gas-phase reaction Rh(thd)(CO)2 + H2 → RhH(CO)2 + Hthd, thd: 2,2,6,6-tetramethyl-3,5-heptanedionato; CCSD(T)//ωB97M-V (remark: not checked against measurements; the saddle lies below the separated products; oxidative addition wasn't searched); ΔH‡ (298 K), one step, relative to separated reactants: 126.4 kJ/mol
gas-phase oxidative addition Mo(CH2CHCH2)Cp(CO) + CH3CH2I → Mo(CH2CHCH2)(C2H5)CpI(CO); ωB97M-V//ωB97X-D3(BJ) (remark: this method missed its lab check on activation energies; backside and radical paths weren't searched); ΔH‡ (298 K, singlet path, vs. separated reactants): 70.4 kJ/mol
vapor-phase abstraction reaction of MoO2F2 with hydrogen atoms producing MoO2F and HF; r2SCAN-D4//ωB97X-D3(BJ) (remark: the same calculation in ωB97M-V missed its lab check on activation energies); activation enthalpy ΔH‡ at 298 K for the doublet pathway from isolated reactants: 39.9 kJ/mol
gas-phase abstraction Ru(EtCp)2 + CH3 → Ru(cyclo[C(CHCH3)CHCHCHCH])(EtCp) + CH4; r2SCAN-D4//ωB97X-D3(BJ) (remark: the same calculation in ωB97M-V missed its lab check on activation energies); activation enthalpy ΔH‡ at 298 K for the doublet pathway from isolated reactants: 24.4 kJ/mol
gas-phase reaction InH2(tBu) → InH + isobutane; PBE0-D3(BJ)//ωB97M-V (remark: not checked against measurements); ΔH^‡(298 K), single step: 179.0 kJ/mol
gas-phase protolysis InCp + HCOOH → In(HCOO) + CpH; ωB97M-V//ωB97X-D3(BJ) (remark: this method missed its lab check on activation energies); ΔH‡ (298 K, singlet path, vs. separated reactants): 51.2 kJ/mol
gas-phase reaction between MoO2Br2 and HCl yielding the addition product MoO(OH)Br2Cl; r2SCAN-D4//ωB97X-D3(BJ) (remark: not checked against measurements; part of the path wasn't followed, so the barrier may be higher); ΔH‡ (298 K, singlet path, vs. separated reactants): 44.1 kJ/mol
gas-phase reaction VO(OiPr)3 → V(O)H(OiPr)2 + Me2CO; PBE0-D3(BJ) (remark: not checked against measurements); ΔH^‡(298 K), single step: 203.9 kJ/mol; ΔS‡ (298 K, 1 bar), one step: 19 J/(mol K)